Pb2HgO2Cl2 (space group C2/m), (010) surface, 3.9 Å film by r²SCAN -> conduction band minimum below the vacuum level 3.00 eV
Ca3YZr2N6 (space group C2/m), (010) surface, 10.0 Å film by MVS -> mean density of states in a window of roughly ±0.2 eV centred on E_F 0.632 states/eV per atom
CdZn4Te5 (space group I-4), neutral Te interstitial, 30-atom cell by r²SCAN -> computed largest E_g near the Fermi energy 1.452 eV, computed energy gap between occupied and unoccupied states 1.452 eV
tetragonal potassium sodium iodide (KNa4I5) (space group I4/mmm), (110)-oriented surface, 9.8 Å thick film by MS-PBEl -> ionisation energy 5.93 eV